{"formula": "La3Mo2N3O4", "sg": "I-4m2", "xc": "DFT-r2SCAN", "formation enthalpy [eV/atom]": -2.24}
{"formula": "AlB2N2P", "sg": "Cm", "xc": "PET-OMat-S+D3(BJ) (machine-learned potential)", "formation enthalpy [eV/atom]": -0.49}
{"formula": "D023 Pd3In", "case": "I4/mmm (form 1) before relaxation", "xc": "PET-OMAD-S (machine-learned potential)", "formation enthalpy [eV/atom]": -0.47}
{"formula": "ScTaFe2", "sg": "Fm-3m", "xc": "PW91", "remark": "doubtful: it includes the strain energy of another functional's geometry", "formation enthalpy [eV/atom]": -0.22}
{"formula": "Pb3CdTe4", "sg": "I4/mmm", "xc": "DFT (LDA)", "formation enthalpy [eV/atom]": -0.33}
{"formula": "YScAl2N4", "sg": "R-3m", "xc": "DFT-PBEsol", "formation enthalpy [eV/atom]": -1.52}
{"formula": "Ta2CrMoP4", "sg": "Pm", "xc": "DFT-PBE", "remark": "doubtful", "formation enthalpy [eV/atom]": -0.65}
{"formula": "In2GaAl3N6", "sg": "Cm", "xc": "PBE+D3", "remark": "doubtful: it includes the strain energy of another functional's geometry", "formation enthalpy [eV/atom]": -0.87}
{"formula": "Sr2HfTiO6", "sg": "P4/mmm", "xc": "DFT (LDA)", "formation enthalpy [eV/atom]": -3.75}
{"formula": "ZrSn3Se8", "sg": "R-3m", "xc": "DFT-PBE", "remark": "doubtful: it includes the strain energy of another functional's geometry", "formation enthalpy [eV/atom]": -0.49}
{"formula": "ordered Mg0.5Zn0.5F2", "sg": "Cmmm", "xc": "SevenNet-l3i5 (machine-learned potential)", "formation enthalpy [eV/atom]": -2.96}
{"formula": "HfTaSi2", "sg": "Pmmm", "xc": "DFT-PBE", "remark": "doubtful: it includes the strain energy of another functional's geometry", "formation enthalpy [eV/atom]": -0.32}
{"formula": "SnZrSi2O8", "sg": "P3m1", "xc": "DFT-PBE", "remark": "doubtful: it includes the strain energy of another functional's geometry", "formation enthalpy [eV/atom]": -2.27}
{"formula": "Y2Ga2AlN5", "sg": "R3m", "xc": "SevenNet-0 (machine-learned potential)", "formation enthalpy [eV/atom]": -0.81}
{"formula": "Bi4CrAl7O18", "sg": "P2", "xc": "PBE+U", "formation enthalpy [eV/atom]": -2.77}
{"formula": "ordered AuCl0.8Br0.2", "sg": "I4/mmm", "xc": "DFT-PBE", "remark": "doubtful: it relaxed to a cell whose proportions differ from the given one's by over 8%", "formation enthalpy [eV/atom]": 0.14}
{"formula": "Pb2WTeO8", "sg": "I-4", "xc": "LAK", "formation enthalpy [eV/atom]": -1.77}
{"formula": "ordered FeSn0.25Ge1.75", "sg": "Amm2", "xc": "DFT (LDA)", "remark": "doubtful: it includes the strain energy of another functional's geometry", "formation enthalpy [eV/atom]": -0.04}
{"formula": "KPbAs", "sg": "P63/mmc", "xc": "WC", "remark": "doubtful: it includes the strain energy of another functional's geometry", "formation enthalpy [eV/atom]": -0.21}
{"formula": "HfSnO4", "sg": "P2/c", "xc": "DFT-PBEsol", "remark": "doubtful: it includes the strain energy of another functional's geometry", "formation enthalpy [eV/atom]": -2.71}
{"formula": "Pr3Ni3Bi4", "sg": "I-43d", "xc": "DFT-PBE", "formation enthalpy [eV/atom]": -0.59}
{"formula": "Hf3Ti6Cr4Ni", "sg": "P63/mmc", "xc": "DFT-PBE", "formation enthalpy [eV/atom]": -0.08}
{"formula": "cubic PbVO3", "sg": "Pm-3m", "case": "spins ferromagnetic", "xc": "DFT-r2SCAN", "remark": "doubtful: it includes the strain energy of another functional's geometry", "formation enthalpy [eV/atom]": -2.08}
{"formula": "Os2BSb", "sg": "P21", "xc": "DFT-PBE", "formation enthalpy [eV/atom]": 0.38}
{"formula": "BaPbZr2O6", "sg": "Amm2", "xc": "DFT-PBE", "formation enthalpy [eV/atom]": -2.90}
{"formula": "In2BP3", "sg": "P3m1", "xc": "DFT-PBEsol", "formation enthalpy [eV/atom]": 0.11}
{"formula": "Mn3Fe3Ga2", "sg": "Amm2", "xc": "SevenNet-0 (machine-learned potential)", "formation enthalpy [eV/atom]": -0.07}
{"formula": "Pd2NI", "sg": "P42", "xc": "DFT-r2SCAN", "remark": "doubtful: it includes the strain energy of another functional's geometry", "formation enthalpy [eV/atom]": 0.41}
{"formula": "ordered HgTe0.25Se0.75", "sg": "P-43m", "xc": "PBEsol+D3", "formation enthalpy [eV/atom]": -0.15}
{"formula": "MgCuPBr", "sg": "P4/mmm", "xc": "PBE+D3", "formation enthalpy [eV/atom]": -0.27}
{"formula": "GeZnO2", "sg": "Cmmm", "xc": "DFT-PBE", "formation enthalpy [eV/atom]": -0.99}
{"formula": "Ga4C", "sg": "P-43m", "xc": "DFT-PBE", "remark": "doubtful: it includes the strain energy of another functional's geometry", "formation enthalpy [eV/atom]": 0.50}